compound	system	method	remark	d(Si_ads–Ru_surf), shortest [Å]	minimum Si-Si bond length between adsorbate and surface [Å]	d(H_ads–Ru_surf), shortest [Å]	intra-adsorbate C–H bond length [Å]	intra-adsorbate C–Si bond length [Å]	maximum Si-H bond length within the adsorbate [Å]
SiH3CH3 adsorbed on Ru/Si-terminated CsCl-type RuSi(110) precovered with 6.2 CO per nm²	0.97 nm² cell	rev-vdW-DF2	it may split as it lands	2.51	2.92	1.70	1.10	1.88	1.74